DFT results

r2SCAN+rVV10 with HSE06 band edges gives Si vacancy in AgGaSiSe4 [I-4] (remark: further charges may be stable) an ε(2-/-) − E<sub>v</sub> of 1.58 eV, an E<sub>c</sub> − ε(2-/-) of 1.06 eV, an ε(3-/2-) − E<sub>v</sub> of 2.00 eV, an E<sub>c</sub> − ε(3-/2-) of 0.64 eV, an ε(4-/3-) − E<sub>v</sub> of 2.45 eV and an E<sub>c</sub> − ε(4-/3-) of 0.19 eV. hybrid DFT (HSE06) gives Cl on the O site (Cl<sub>O</sub>) in sillimanite (Al<sub>2</sub>SiO<sub>5</sub>) (Wyckoff position 4c at (0.0, 0.25, 0.52)) an ε(-/+) − E<sub>v</sub> of 5.41 eV and an E<sub>c</sub> − ε(-/+) of 1.66 eV. hybrid DFT (HSE06) gives S on Hg's site in Mg3HgS4 [Pmn21] an ε(-/0) − E<sub>v</sub> of 2.09 eV, an E<sub>c</sub> − ε(-/0) of 1.13 eV, an ε(2-/-) − E<sub>v</sub> of 2.21 eV and an E<sub>c</sub> − ε(2-/-) of 1.01 eV. DD-RSH-CAM gives an interstitial Zn atom (Zn<sub>i</sub>) in tungstenite (tungsten disulfide) [P6<sub>3</sub>/mmc] (remark: further charges may be stable) an ε(+/2+) − E<sub>v</sub> of 0.63 eV, an E<sub>c</sub> − ε(+/2+) of 0.98 eV, an ε(0/+) − E<sub>v</sub> of 1.01 eV and an E<sub>c</sub> − ε(0/+) of 0.61 eV. r2SCAN with HSE06 band edges gives an As antisite on the Ga site (As<sub>Ga</sub>) in ordered In<sub>0.125</sub>Ga<sub>0.875</sub>As [F-43m] (Wyckoff position 24g (0.0, 0.25, 0.25)) (remark: further charges may be stable) an ε(0/+) − E<sub>v</sub> of 0.61 eV and an E<sub>c</sub> − ε(0/+) of 0.44 eV. r2SCAN with HSE06 band edges gives O on the Sb site (O<sub>Sb</sub>) in YNiSb [F-43m] an ε(0/+) − E<sub>v</sub> of 0.11 eV and an E<sub>c</sub> − ε(0/+) of 0.33 eV. r2SCAN with HSE06 band edges gives Zr on La's site in β-La2WO6 [P212121] (site 4a at 0.07 0.08 0.92) (remark: further charges may be stable) an ε(+/2+) − E<sub>v</sub> of 1.05 eV, an E<sub>c</sub> − ε(+/2+) of 3.69 eV, an ε(0/+) − E<sub>v</sub> of 3.75 eV and an E<sub>c</sub> − ε(0/+) of 1.00 eV. hybrid DFT (HSE06) predicts that interstitial H in CuScS2 [P3m1] has an ε(-/+) − E<sub>v</sub> of 1.13 eV and an E<sub>c</sub> − ε(-/+) of 0.76 eV. r2SCAN with HSE06 band edges predicts that O on the P site (O<sub>P</sub>) in ordered In<sub>0.5</sub>Al<sub>0.5</sub>P [P-4m2] (remark: further charges may be stable) has an ε(-/+) − E<sub>v</sub> of 1.05 eV and an E<sub>c</sub> − ε(-/+) of 1.22 eV. hybrid DFT (HSE06) predicts that a missing F atom (v<sub>F</sub>) in AgC<sub>6</sub>F<sub>5</sub> (pentafluorophenylsilver) [Cmcm] (Wyckoff position 8g (0.24, 0.16, 0.25)) (remark: further charges may be stable) has an ε(0/+) − E<sub>v</sub> of 0.03 eV, an E<sub>c</sub> − ε(0/+) of 3.97 eV, an ε(-/0) − E<sub>v</sub> of 3.01 eV and an E<sub>c</sub> − ε(-/0) of 0.98 eV. hybrid DFT (HSE06) gives Pm on the Cd site (Pm<sub>Cd</sub>) in ordered Mg<sub>0.5</sub>Cd<sub>0.5</sub>Te [R3m] (remark: 4f levels left out) an ε(0/+) − E<sub>v</sub> of 2.19 eV and an E<sub>c</sub> − ε(0/+) of 0.03 eV. r2SCAN+rVV10 with HSE06 band edges predicts that an interstitial H atom (H<sub>i</sub>) in Bi<sub>2</sub>TeS<sub>2</sub> [R3m] has an ε(0/+) − E<sub>v</sub> of 1.15 eV and an E<sub>c</sub> − ε(0/+) of 0.00 eV. r2SCAN with HSE06 band edges predicts that Sm on the Sr site (Sm<sub>Sr</sub>) in Sr<sub>3</sub>Ga<sub>2</sub>O<sub>6</sub> [I4/mmm] (2a (0, 0, 0)) (remark: 4f levels left out) has an ε(0/+) − E<sub>v</sub> of 2.83 eV and an E<sub>c</sub> − ε(0/+) of 0.02 eV. r2SCAN with HSE06 band edges gives Cr on the Sc site (Cr<sub>Sc</sub>) in Au<sub>3</sub>ScO<sub>6</sub> [P-1] an ε(0/+) − E<sub>v</sub> of 0.90 eV and an E<sub>c</sub> − ε(0/+) of 1.64 eV. hybrid DFT (HSE06) gives an interstitial H atom (H<sub>i</sub>) in Ag<sub>2</sub>Al<sub>2</sub>Te<sub>3</sub>Se [C2] an ε(-/+) − E<sub>v</sub> of 0.86 eV and an E<sub>c</sub> − ε(-/+) of 1.21 eV. hybrid DFT (HSE06) gives Zr on the La site (Zr<sub>La</sub>) in scheelite-type lanthanum arsenate an ε(-/+) − E<sub>v</sub> of 4.05 eV and an E<sub>c</sub> − ε(-/+) of 2.23 eV.